| Compound | Symmetry | System | Theory | Remark | Principal ¹⁷O hyperfine value (smallest in size) [MHz] | Principal ¹⁷O hyperfine value (middle in size) [MHz] | Principal ¹⁷O hyperfine value (largest in size) [MHz] | Core-polarization part of the isotropic ¹⁷O hyperfine coupling [MHz] |
|---|---|---|---|---|---|---|---|---|
| monoclinic gallium sesquioxide | - | pair made of an aluminum dopant on a gallium site and an iron dopant on a gallium site, charge 0, spin 5/2, on the Ga site with 6 O at a mean 2.00 Å and the Ga site with 6 O at a mean 2.00 Å, about C1 symmetry, nucleus: O with 2 Ga at 1.87 to 2.01 Å, 1 Al at 2.00 Å and 1 Fe at 2.13 Å, 2.13 Å from the atom with the most spin | HSE | - | -6.51 | -6.58 | -14.5 | 1.88 |
| tetragonal SrTiO3 | I4/mcm | Mo on Ti's site, charge 0, spin 1, about C4h symmetry, nucleus: O with 2 Ti at 1.92 to 1.98 Å and 3 Sr at 2.75 to 2.77 Å, 4.37 Å from the atom with the most spin, mean of 8 alike | HSE | some of the distortion may be the host's own | 0.01 | 0.05 | -0.57 | -0.02 |
| monoclinic hafnium(IV) oxide | P21/c, monoclinic | pair made of a niobium dopant on a hafnium site and an interstitial fluorine atom, charge -1, spin 1/2, about C1 symmetry, nucleus: O with 2 Hf at 2.04 to 2.05 Å and 1 Nb at 2.09 Å, 2.09 Å from the atom with the most spin | HSE | - | 4.51 | 5.64 | -6.53 | 1.41 |
| ZrSiO4 (zirconium(IV) silicate) | I41/amd, tetragonal | pair made of an aluminum dopant on a silicon site and an aluminum dopant on a silicon site, charge -1, spin 1/2, about Cs symmetry, nucleus: O with 1 Si at 1.63 Å and 2 Zr at 2.13 to 2.32 Å, 2.79 Å from the atom with the most spin, mean of 2 alike | HSE | this charge is never the stable one | 0.27 | 0.41 | -15.6 | 4.20 |
| MgO (magnesium monoxide) | Fm-3m, cubic | hafnium dopant on a magnesium site, charge 0, spin 1, about C2h symmetry, nucleus: O with 5 Mg at 2.04 to 2.13 Å and 1 Hf at 2.19 Å, 2.19 Å from the atom with the most spin, mean of 2 alike | HSE | - | -5.02 | -5.29 | -15.3 | 1.69 |
| anatase TiO2 | I41/amd | Co on Ti's site, charge -2, spin 3/2, about C2 symmetry, nucleus: O with 2 Ti at 1.86 to 1.87 Å and 1 Co at 2.13 Å, 2.13 Å from the atom with the most spin, mean of 2 alike | HSE | - | -8.02 | -9.39 | -16.3 | 1.79 |
| monoclinic ZrO2 | P21/c | Tc on Zr's site, charge -3, spin 1, about C1 symmetry, nucleus: O with 2 Zr at 2.02 to 2.04 Å and 1 Tc at 2.03 Å, 2.03 Å from the atom with the most spin | HSE | this charge is never the stable one; the ground state is unsure | 2.02 | 4.21 | -8.24 | 2.15 |
| sapphire (aluminum(III) oxide) | - | chromium dopant on an aluminum site, charge -1, spin 2, about C1 symmetry, nucleus: O with 3 Al at 1.79 to 1.91 Å and 1 Cr at 2.04 Å, 2.04 Å from the atom with the most spin | HSE | - | -6.61 | -7.08 | -9.65 | 1.07 |